First-principles data

Formula & System & Theory & Remark & Maxwellian electron-impact ionization rate coefficient at T_e = 2 eV [m³/s] & Maxwellian electron-impact ionization rate coefficient at T_e = 3 eV [m³/s] & Maxwellian electron-impact ionization rate coefficient at T_e = 5 eV [m³/s] & Maxwellian electron-impact ionization rate coefficient at T_e = 10 eV [m³/s] \\
\hline
gaseous IrO2Cl2 & name: dichlorodioxoiridium & binary-encounter-Bethe (BEB) theory on G0W0 levels//ωB97X-D3(BJ) & not checked against measurements & 2.1e-16 & 2.1e-15 & 1.6e-14 & 9.1e-14 \\
gaseous Ti(NEt2)2 & name: bis(diethylamido)titanium & binary-encounter-Bethe (BEB) theory on G0W0 levels//ωB97X-D3(BJ) & not checked against measurements & 2.2e-15 & 1.2e-14 & 5.8e-14 & 2.6e-13 \\
gaseous AcOnBu & name: butyl acetate & binary-encounter-Bethe (BEB) theory on G0W0 levels//ωB97X-D3(BJ) & not checked against measurements & 2.3e-16 & 2.4e-15 & 1.9e-14 & 1.2e-13 \\
gaseous GeH2(thf) & name: dihydrido(tetrahydrofuran)germanium & binary-encounter-Bethe (BEB) theory on G0W0 levels//ωB97X-D3(BJ) & not checked against measurements & 9.7e-16 & 5.8e-15 & 3e-14 & 1.4e-13 \\
gaseous TiCl3(hmds) & name: (bis(trimethylsilyl)amido)trichlorotitanium & binary-encounter-Bethe (BEB) theory on G0W0 levels//ωB97X-D3(BJ) & not checked against measurements & 7.7e-16 & 7.4e-15 & 5.3e-14 & 2.9e-13 \\
gaseous RhCp(vtms) & name: (cyclopentadienyl)(vinyltrimethylsilane)rhodium & binary-encounter-Bethe (BEB) theory on G0W0 levels//ωB97X-D3(BJ) & not checked against measurements & 2.4e-15 & 1.4e-14 & 7e-14 & 3.1e-13 \\
gaseous TaCl4(OAc) & name: (acetato)tetrachlorotantalum & binary-encounter-Bethe (BEB) theory on G0W0 levels//ωB97X-D3(BJ) & not checked against measurements & 3.8e-16 & 3.9e-15 & 2.9e-14 & 1.6e-13 \\
gaseous Mn(OH)2 & name: dihydroxomanganese & binary-encounter-Bethe (BEB) theory on G0W0 levels//ωB97X-D3(BJ) & not checked against measurements & 1.7e-16 & 1.5e-15 & 1e-14 & 5.2e-14 \\